Simulation summary

Within PET-OMat-S (machine-learned potential), Sr8N4Se in F-43m is found to have a Poisson's ratio (Voigt–Reuss–Hill average) of 0.063.

Within HSE, sodium hexafluorotantalate (NaTaF6) in Fm-3m, no. 225 is found to have a Poisson's ratio (Voigt–Reuss–Hill average) of 0.311.

Within HSE03, Lu6Al2O in Fm-3m is found to have a Poisson's ratio (Voigt–Reuss–Hill average) of 0.226, a polycrystalline longitudinal elastic wave velocity vl of 3.783 km/s, a S-wave velocity of the polycrystalline material of 2.252 km/s and an elastic-constant Debye temperature TD of 262.2 K.

Within DFT-LDA, HfRuCoAl in F-43m, no. 216 is found to have a Poisson's ratio (Voigt–Reuss–Hill average) of 0.287, a polycrystalline longitudinal elastic wave velocity vl of 5.716 km/s, a S-wave velocity of the polycrystalline material of 3.123 km/s and an elastic-constant Debye temperature TD of 432.7 K.

Within GGA-PBEsol, HfNiPb in F-43m, no. 216 is found to have a Poisson's ratio (Voigt–Reuss–Hill average) of 0.265, a polycrystalline longitudinal elastic wave velocity vl of 4.191 km/s, a S-wave velocity of the polycrystalline material of 2.370 km/s and an elastic-constant Debye temperature TD of 293.6 K.

Within WC, LiMgHgSb in F-43m is found to have a Poisson's ratio (Voigt–Reuss–Hill average) of 0.289, a polycrystalline longitudinal elastic wave velocity vl of 3.362 km/s, a S-wave velocity of the polycrystalline material of 1.831 km/s and an elastic-constant Debye temperature TD of 220.9 K.

HfAuAl in F-43m, no. 216 was studied in r²SCAN, where its Poisson's ratio (Voigt–Reuss–Hill average) equals 0.288, its polycrystalline longitudinal elastic wave velocity vl equals 4.539 km/s, its S-wave velocity of the polycrystalline material equals 2.474 km/s and its elastic-constant Debye temperature TD equals 301.6 K.

Within GGA-PBEsol, Cu7Te in Fm-3m, no. 225 is found to have a Poisson's ratio (Voigt–Reuss–Hill average) of 0.394, a polycrystalline longitudinal elastic wave velocity vl of 4.399 km/s, a S-wave velocity of the polycrystalline material of 1.841 km/s and an elastic-constant Debye temperature TD of 264.5 K.